DFT results

* polar orthorhombic (Pca21) ZrO₂ with 12.5% Ge on the cation sites, the dopants clustered on neighbouring sites, variable-cell relaxation to zero stress, Zr₂₈Ge₄O₆₄ supercell: HSE06 (remark: not checked against measurements) mean electronic dielectric constant 4.59
* polar orthorhombic (Pca21) HfO2 with La on 6.25% of the cation sites, Si on 3.12% of the cation sites and compensating vacancies on 1.56% of the O sites, stress-free, one quasi-random Hf29La2SiO63 cell: r2SCAN+rVV10 (remark: not checked against measurements; a more distorted form of the stress-free polar phase is lower) mean electronic dielectric constant 4.63
* t-phase Hf₀.₅Zr₀.₅O₂ (space group P42/nmc) with 6.25 cation% Ti, film constrained in plane to the (001) net of the polar phase, biaxially strained by -3%, own lowest-energy orientation, alloy modeled by one Hf₁₅Zr₁₅Ti₂O₆₄ SQS: LDA (remark: not checked against measurements) mean electronic dielectric constant 5.47
* tetragonal (P42/nmc) phase of Hf₀.₅Zr₀.₅O₂ with cation-site Nb on 12.5% of cation sites and anion-site N on 6.25% of anion sites, stress-free, Hf₁₄Zr₁₄Nb₄O₆₀N₄ SQS supercell, one configuration: LDA (remark: not checked against measurements) mean electronic dielectric constant 5.83
* monoclinic (P21/c) ZrO2 with La on 12.5% of the cation sites and compensating vacancies on 3.12% of the O sites, with the dopants clustered on neighbouring sites, variable-cell relaxation to zero stress, Zr₂₈La₄O₆₂ supercell: r2SCAN+rVV10 (remark: not checked against measurements; a more distorted form of the stress-free monoclinic phase is lower) mean electronic dielectric constant 4.78
* t-phase ZrO₂ (space group P42/nmc) with 12.5 cation% Ce, film constrained in plane to the (001) net of the polar phase, biaxially strained by 0%, own lowest-energy orientation, alloy modeled by one Zr₂₈Ce₄O₆₄ SQS: PBEsol (remark: not checked against measurements) mean electronic dielectric constant 5.87
* tetragonal P42/nmc phase of Hf₀.₅Zr₀.₅O₂ with 3.12% of the O sublattice left vacant without charge compensation, film constrained in plane to the (111) net of the polar phase, biaxially strained by -2%, own lowest-energy orientation, alloy modeled by one Hf₁₆Zr₁₆O₆₂ SQS: r²SCAN (remark: not checked against measurements; the tetragonal cell is distorted, and is tetragonal only on average) mean electronic dielectric constant 5.20
* tetragonal P42/nmc phase of Hf₀.₇₅Zr₀.₂₅O₂ with 6.25% of the O sublattice left vacant without charge compensation, stress-free, Hf₂₄Zr₈O₆₀ SQS supercell, one configuration: PBEsol (remark: not checked against measurements; the tetragonal cell is distorted, and is tetragonal only on average; the cell is held, and may deform if free; the gap is narrow, which makes responses unsure) mean electronic dielectric constant 6.50